Simulation summary

1. the reaction CHNH* → CNH* + H* on Si-terminated tetragonal WSi2(112): r²SCAN+rVV10//rev-vdW-DF2 (remark: not checked against measurements; the surface itself rearranges) ΔEr (each adsorbed species calculated separately) -0.10 eV
2. reaction SiF₂CH₃* → CH₃* + SiF₂* on Ru/Si-terminated CsCl-type RuSi(110): r²SCAN+rVV10//rev-vdW-DF2 (remark: not checked against measurements) ΔEr (each adsorbed species calculated separately) 0.65 eV
3. the reaction SiI2OC(CH3)(CHC(CH3)(O))* → SiIOC(CH3)(CHC(CH3)(O))* + I* on Si-terminated PtSi(011) (axes b < a < c): RPBE//rev-vdW-DF2 (remark: not checked against measurements) ΔEr (each adsorbed species calculated separately) -0.56 eV
4. otherwise Cl-covered Ge(001) with a (2×1) reconstruction, reaction Cl* + H* → HCl(g) (recombinative desorption) at the two atoms of one dimer (Ge-Cl and Ge-H), surface supercell of 2.56 nm²: RPBE//r²SCAN+rVV10 (remark: not checked against measurements) overall reaction energy, products separated 1.19 eV, ΔEr to the adsorbed product state, prior to desorption 1.12 eV, desorption energy E_des (gaseous product) 0.07 eV